rev-vdW-DF2 gives an atomically thin sheet of ordered FeS0.5Se0.5 [P4mm] (4 monolayers) (remark: doubtful) an energy of cleavage of 0.4 J m⁻².
rev-vdW-DF2 predicts that an atomically thin sheet of MoReS2Se2 [Cm] (1-layer slab) has an energy of cleavage of 0.5 J m⁻².